formula	symmetry	case	theory	result	lab value
CaZn	Pnma	-	r2SCAN meta-GGA	unit cell dimension a 7.987 angstrom; lattice parameter b 4.445 angstrom; unit-cell parameter c 5.916 angstrom; mass per unit volume 3.335 g/cm^3; avg. NN distance rNN 2.830 angstrom	CaZn (CrB type, Cmcm): density = 3.23 g/cm³ (X-ray density, X-ray diffraction)
Ti6CrSb2	Amm2, No. 38	+2% uniaxial strain along [001]	GGA-PBEsol	unit cell dimension a 3.364 angstrom; lattice parameter b 12.46 angstrom; unit-cell parameter c 7.402 angstrom; mass per unit volume 6.238 g/cm^3; avg. NN distance rNN 2.625 angstrom; distance from antimony to the closest atom in its first coordination shell 2.817 angstrom	-
Ta2V3W	R-3m	-1% biaxial strain in the (11-20) plane	r2SCAN meta-GGA	unit cell dimension a 5.048 angstrom; unit-cell parameter c 12.38 angstrom; mass per unit volume 12.61 g/cm^3; avg. NN distance rNN 2.665 angstrom; distance from tantalum to the closest atom in its first coordination shell 2.949 angstrom; longest Ta–X distance (X = first-shell neighbor) 3.125 angstrom	-
Ni7Si	Fm-3m, No. 225	+2.4% uniaxial strain along [111]	GGA-PBEsol	unit cell dimension a 6.954 angstrom; mass per unit volume 8.676 g/cm^3; avg. NN distance rNN 2.434 angstrom; distance from nickel to the closest atom in its first coordination shell 2.434 angstrom; longest Ni–X distance (X = first-shell neighbor) 2.483 angstrom; average transverse strain -0.566 %	-